Computed values

When the reaction IrCl(CO)3(g) + 1/4 N2H4(g) → Ir(s) + 3 CO(g) + 1/4 N2(g) + HCl(g) is calculated with RPBE//rev-vdW-DF2 (remark: this method missed its lab check, putting depositions too far uphill), the electronic reaction energy is 1.94 eV, the reaction free energy with each gas at 1 bar (200 °C) is -0.26 eV, the reaction free energy with each gas at 1 bar (300 °C) is -0.66 eV and the reaction free energy with each gas at 1 bar (400 °C) is -1.06 eV.

When a C atom (bonded to 3 H and Ga; C-Ga 1.99 Å; one of 2 alike) of intact adsorbed GaMe3 on hydroxylated monoclinic HfO2(-111), with 2.3 terminal OH and 2.3 bridging OH per nm² (coverage 0.76 per nm²) is calculated with PBEsol ΔSCF on r²SCAN+rVV10 geometries (remark: not checked against measurements), the core-level C 1s binding-energy shift (relative to C bonded to 3 H and Ga in gaseous GaMe3) is -1.29 eV.

When gaseous Si(NMe2)3(OH)⁺ (doublet, cation of: tris(dimethylamino)(hydroxy)silane) is calculated with ωB97X-D3(BJ), the highest Hirshfeld spin population on one dimethylamido ligand is 0.50 and the Hirshfeld spin population on the hydroxo ligand is 0.00.

When an In atom (with a share of the trapped electrons; neighbours O at 2.09, 2.13 and 2.36 Å; nearest metal In at 2.74 Å; 2.5 Å from the defect) at an O vacancy holding one H (charge -1; as H on metal; the missing O was bonded to 2 In and 2 Zn; nearest metals Zn at 1.9 Å, In at 2.0 Å, In at 2.5 Å, Zn at 2.8 Å and In at 3.5 Å) in amorphous InGaZnO₄ generated with a cooling rate of 270 K/ps is calculated with LAK on r²SCAN geometries (remark: such values missed their lab check, which had only other elements; a learned potential made the glass; metals trap two of the electrons, and in HSE06 such forms are almost never as stable as charge +1; includes a lasting rearrangement of the glass), the quadrupole coupling C_Q of ¹¹⁵In is -416 MHz and the field-gradient asymmetry η is 0.79.

We ran rev-vdW-DF2//r²SCAN+rVV10 on the reaction [C4H9S]* + GaMe3 → Me* + [C4H9S]GaMe2 (GaMe3 = trimethylgallium) at a full inhibitor layer of butanethiol (bound by BuSH → C4H9S* + ½ H2; 5.9 per nm²), less one molecule per cell, on clean (110) facet of Mo (1.54 nm² supercell) (remark: not checked against measurements) and found that its reaction energy (from the separated reactants to the separated products) is 1.12 eV.

We ran r²SCAN-D4//ωB97X-D3(BJ) on TiH₂Cl⁻ formation by electron attachment to gas-phase TiH₃Cl with loss of a neutral hydrogen atom (remark: not checked against measurements) and found that its thermochemical threshold energy at 0 K is 0.92 eV.

We ran transition-state theory on ωB97M-V//r²SCAN+rVV10 on bis(cyclopentadienyl)dimethylhafnium adsorbed on a full inhibitor layer of acetylacetone (enol) (bound by Hacac + NH2* → C5H7O2* + NH3; 3.4 per nm²), less one molecule per cell, on a-Si₃N₄ surface bearing 4.3 NH₂ groups and 4.3 NH groups per nm² (1.16 nm² periodic slab, gas held at 10 Pa) (remark: not checked against measurements; one patch of a glass that a learned potential made; the slab has a lower form; with estimated vibrations) and found that its log10 of the equilibrium fractional coverage by the intact molecule, ignoring reactions (250 °C) is -5.7.

We ran ωB97M-V//ωB97X-D3(BJ) on gaseous SiH2(NHtBu) (name: (tert-butylamido)dihydridosilicon) and found that its change in the cation's energy on relaxing from the neutral's geometry is -0.96 eV and its change in the anion's energy on relaxing from the neutral's geometry is -0.75 eV.

When Ir on Mo's site in 2H-MoS2 (P63/mmc) is calculated with r²SCAN+rVV10 with HSE06 band edges, the highest stable charge is 1 e and the lowest stable charge is -1 e.

We ran r²SCAN+rVV10//rev-vdW-DF2 on the reaction AlCpI* → Al(Cp)* + I* on Al/Ni-terminated NiAl(110) (remark: the same calculation in rev-vdW-DF2 missed its lab check; no saddle was found on the path) and found that its energy of the proposed path's top above the adsorbed reactant is 0.00 eV.

When a surface O atom (bonded to H and 2 Al; donating an H bond to O; 2.5 Å below the adsorbate-free surface's top heavy atom) beside intact adsorbed InCl3 on amorphous Al2O3 with 7.2 OH per nm² (coverage 0.90 per nm²) is calculated with r²SCAN ΔSCF on r²SCAN+rVV10 geometries (remark: its lab check passed, but had no case like this; one small patch, and a learned potential made the glass; the surface is metastable, as it has a lower form; a bond of the surface opens), the core-level O 1s binding energy (from the vacuum level of the adsorbate-free surface, calibrated to one measured line) is 537.90 eV, the core-level O 1s binding-energy shift (relative to the substrate's own line) is 1.87 eV, the initial-state part of the O 1s shift (relative to the substrate's own line) is 1.27 eV and the final-state (screening) part of the O 1s shift (relative to the substrate's own line) is 0.60 eV.

We ran r²SCAN+rVV10 on Pt2 adsorbed on single-layer 1T-SnS₂ (lowest-energy structure found, surface reactions included) (remark: this method missed its lab check; it reacts with the surface, and a lower structure may well be missing) and found that its binding energy per atom against isolated adatoms (positive if bound) is 0.19 eV, its energy per atom relative to the bulk metal is 0.95 eV and its binding energy per atom against free atoms (positive if bound) is 5.16 eV.

We ran r2SCAN on Ta on Si's site in diamond cubic Si (Fd-3m) (net spin 1 μB at charge 0 and 2 μB at charge -1) (remark: from an extrapolated curve; such barriers missed their lab check, and real ones can be far lower) and found that its classical capture barrier from the configuration-coordinate curves (hole capture at charge -1) is 2.18 eV.

When the reaction O-H* + Hf(MeCp)2Me(OMe) → O-Hf(MeCp)2Me* + MeOH (Hf(MeCp)2Me(OMe) = methoxo(methyl)bis(methylcyclopentadienyl)hafnium) at a full inhibitor layer of bis(dimethylamino)dimethylsilane (bound by SiMe2(NMe2)2 + H* → SiC4H12N* + C2H7N; 2.1 per nm²), less one molecule per cell, on a-SiO₂ (4.1 OH/nm²) (1.45 nm² periodic slab, gas held at 10 Pa) is calculated with transition-state theory on rev-vdW-DF2//r²SCAN+rVV10 (remark: not checked against measurements; one patch of a glass that a learned potential made; the reference layer relaxed to a lower form; the slab has a lower form; with estimated vibrations), the log10 of the net rate per site in s⁻¹, ignoring competing reactions (150 °C) is -4.3, the log10 of the net rate per site in s⁻¹, ignoring competing reactions (250 °C) is -4.2 and the log10 of the net rate per site in s⁻¹, ignoring competing reactions (350 °C) is -4.1.

We ran PBEsol on Co:HfO₂ in the antipolar Pbca phase, 9.38 cation% Co, with compensating V_O on 4.69% of O sites (zero stress, one Hf₂₉Co₃O₆₁ special quasirandom structure (SQS)) (remark: not checked against measurements) and found that its energy relative to the polar Pca21 phase is -16.7 meV per formula unit.

We ran transition-state theory on r²SCAN+rVV10 on MoCl5 adsorbed on a full inhibitor layer of trimethylamine (bound by NMe3 → C3H8N* + ½ H2; 3.4 per nm²), less one molecule per cell, on clean (110) facet of W (1.48 nm² supercell) (remark: not checked against measurements; with estimated vibrations) and found that its Arrhenius activation energy of molecular desorption (400 °C) is 4.62 eV, its log10 of the prefactor of molecular desorption in s⁻¹ (400 °C) is 18.7, its log10 of the rate constant of molecular desorption in s⁻¹ (250 °C) is -25.9, its log10 of the rate constant of molecular desorption in s⁻¹ (400 °C) is -15.9 and its log10 of the rate constant of molecular desorption in s⁻¹ (550 °C) is -9.6.

When an O vacancy (charge +1; the missing O was bonded to 3 In; nearest metals In at 1.9 Å, In at 2.1 Å, In at 2.3 Å, In at 3.4 Å and In at 3.4 Å) in a-In-Ga-O (cation ratio In:Ga = 2:1) is calculated with LAK on r²SCAN geometries (remark: not checked against measurements; a learned potential made the glass; this form is never the stable one in HSE06), the standard deviation of the whole ESR pattern from In, Ga and H hyperfine splittings is 309.1 mT, the standard deviation of the whole ESR pattern from In, Ga and H hyperfine splittings (without the nucleus that adds most) is 62.5 mT and the participation ratio of the spin (as a share of a cell of about 180 atoms) is 0.046.

We ran HSE06 on an interstitial Ru atom in wurtzite GaN (P6₃mc) (remark: a lower state may be missing; a further charge may be stable; this method missed its lab check) and found that its highest stable charge is 2 e and its lowest stable charge is 0.00 e.

When the dissociation of adsorbed PH₃ into adsorbed PH₂ and H on Mo/N-terminated β-Mo₂N(001) is calculated with rev-vdW-DF2 (remark: not checked against measurements), the reaction energy (each species adsorbed separately) is -0.91 eV.

When brookite TiO2 with 2 Pb for Ti and 2 O vacancies in 8 formula units (lowest-energy config. found, stress σ = 0) is calculated with PBEsol (remark: the same calculation in r2SCAN+rVV10 missed its lab check; the rutile cell is probably only metastable; the rutile cell is partly reconstructed; the brookite cell is probably only metastable; the brookite cell is partly reconstructed; these methods wrongly put other TiO2 phases below rutile; the brookite cell's phonons weren't tested), the energy relative to the rutile phase is -125.0 meV per formula unit.

When the Al + Bi system (two neutral atoms in free space) (head-on approach along the lowest potential curve found, at the stated c.m. energy) is calculated with scalar-relativistic Hartree-Fock (remark: not checked against measurements), the distance of closest approach (at 300 eV) is 0.834 Å, the distance of closest approach (at 1000 eV) is 0.585 Å and the distance of closest approach (at 3000 eV) is 0.4047 Å.

We ran r²SCAN+rVV10 on HfO₂ doped with 12.5% Mo (cation-site basis) in the polar orthorhombic Pca2_1 phase, with 6.25% cation vacancies (cation-site basis) as charge compensation (fully relaxed, one Hf₂₆Mo₄O₆₄ SQS, uniform shift-across (SA) switching path through Pbcm, O passing through the cation planes) (remark: not checked against measurements) and found that its switching barrier is 130.4 meV per formula unit, its energy of the reversed state relative to the start, with the dopants left in place is -0.1 meV per formula unit and its spontaneous polarization (half the charge switched along c) is 78.9 μC/cm².

We ran r2SCAN on an O atom (bonded to 1 In, 1 Ga and 1 Zn; to 2 In, 1 Ga and 1 Zn without the defect; 3.75 Å from the defect) at interstitial H (charge +1; as a hydroxyl; nearest metals Ga at 2.3 Å, Ga at 2.4 Å, Ga at 2.6 Å, Zn at 2.7 Å and In at 2.7 Å) in In-Ga-Zn oxide (amorphous, 2:2:1 metal atomic ratio) (remark: such values missed their lab check; a learned potential made the glass) and found that its quadrupole coupling C_Q of ¹⁷O is 5.16 MHz and its field-gradient asymmetry η is 0.38.

We ran BEEF-vdW on rescaled rev-vdW-DF2 geometries on the Al-terminated RuAl(100) surface with one Al atom at 2.8 Å depth replaced by Pt (remark: the same calculation in rev-vdW-DF2 missed its lab check on pure metals) and found that its substitution energy (Pt taken from solid Pt, Al returned to solid Al) is 1.72 eV and its segregation energy (from the like site 5.8 Å deep, negative if this site is favored) is -0.21 eV.

We ran RPBE on SiH3 adsorbed on bare Cu(111) (coverage 1.14 per nm², intact) and found that its shortest bond from adsorbate Si to surface Cu is 2.47 Å.

We ran r²SCAN + defect scattering theory on B substituting for Si in orthorhombic NiSi (Pnma) (remark: not checked against measurements) and found that its residual resistivity in the dilute limit (averaged over directions) is 3.07 μΩ cm per at.%, its residual resistivity in the dilute limit (along a) is 2.23 μΩ cm per at.%, its residual resistivity in the dilute limit (along b) is 4.00 μΩ cm per at.% and its residual resistivity in the dilute limit (along c) is 2.98 μΩ cm per at.%.

We ran LAK on r²SCAN geometries on an In atom (bonded to 6 O; 3.14 Å from the defect) at interstitial H (charge -1; as H on metal; nearest metals Zn at 1.7 Å, Zn at 1.8 Å, In at 2.1 Å, In at 3.1 Å and In at 3.3 Å) in In-Ga-Zn oxide (amorphous, 2:1:1 metal atomic ratio) (remark: such values missed their lab check, which had only other elements; a learned potential made the glass; usually not the lowest form at this charge; the sign means little, as η is near 1) and found that its quadrupole coupling C_Q of ¹¹⁵In is 140 MHz.

When the aqueous [Ag(NH₃)₄]⁺ ion (singlet tetrahedral complex) is calculated with ωB97M-V/SMD//B3LYP-D4 with no outer waters, the intrinsic atomic orbital charge on Ag is 0.67 e, the mean intrinsic atomic orbital charge per ammonia ligand is 0.08 e and the intrinsic atomic orbital charge on the most positive H is 0.320 e.

We ran PBE0-D3(BJ) on gaseous SnH3(tBu) and found that its Sn-H distance (centre to ligand) is 1.714 Å, its Sn-C distance (centre to ligand) is 2.176 Å, its intrinsic atomic orbital charge on the central Sn is 0.65 e and its Bader charge on the central Sn is 1.40 e.

We ran r²SCAN+rVV10 on polar orthorhombic (Pca21) HfO2 with uncompensated vacancies on 1.56% of the O sites ((111) film at +2% biaxial strain, Hf32O63 cell, uniform polarization reversal with the polar and spacer layers swapping roles) (remark: not checked against measurements) and found that its energy of the reversed state relative to the start, with the dopants left in place is 8.8 meV per formula unit, its spontaneous polarization (half the charge switched along c) is 49.2 μC/cm² and its spontaneous polarization (normal to the film) is 28.1 μC/cm².

We ran PBEsol on m-phase Hf₀.₅Zr₀.₅O₂ (P21/c) with a titanium content of 12.5% of all cations (zero stress, one Hf₁₄Zr₁₄Ti₄O₆₄ special quasirandom structure (SQS)) and found that its mean static permittivity (at fixed strain) is 21.7, its lowest principal static permittivity (at fixed strain) is 17.0, its middle principal static permittivity (at fixed strain) is 22.9 and its highest principal static permittivity (at fixed strain) is 25.3.

When the first transition state in the aqueous cleavage of the Si-O bond of Si(CH3)(OH)2-OSi(OH)3 (a cluster model of a low-k organosilicate) by H3PO4 (3 further explicit waters, etchant at 1 mol/L, associative path; at this point: Si-O forms) is calculated with ωB97M-V/SMD//B3LYP-D4, the Si-O Wiberg bond order (bond to the leaving group) is 0.66, the intrinsic atomic orbital charge on the central Si is 1.79 e, the intrinsic atomic orbital charge on the leaving O is -1.01 e and the Si-O Wiberg bond order (forming bond) is 0.24.